Calculated properties

With DFT-r2SCAN, we obtain for CoNiSi (space group Pmc21) a mean atomic volume of 11 Å³/atom.
Calculations on monoclinic Al15C32Sc18TaZr6 (space group Cm, no. 8) with DFT-r2SCAN yield a mean atomic volume of 12 Å³/atom.
Calculations on Fe3NiP3 (space group Pnma) with DFT-r2SCAN yield a mean atomic volume of 12 Å³/atom.
Calculations on triclinic AcBa15LaO48Sn15 (space group P1, no. 1) with B3LYP yield a mean atomic volume of 15 Å³/atom.
With r2SCAN+rVV10, we obtain for orthorhombic Cs2CuSe4Ta (space group Pmmn, no. 59) a mean atomic volume of 33 Å³/atom.
With DFT-r2SCAN, we obtain for cubic Zn3Zr (space group Pm-3m, no. 221) a mean atomic volume of 16 Å³/atom.
Calculations on triclinic Mo2Pt (space group P-1, no. 2) (treated as non-magnetic) with DFT-r2SCAN yield a mean atomic volume of 16 Å³/atom.
With r2SCAN+rVV10, we obtain for cubic ScTe2 (space group Pa-3, no. 205) a mean atomic volume of 30 Å³/atom.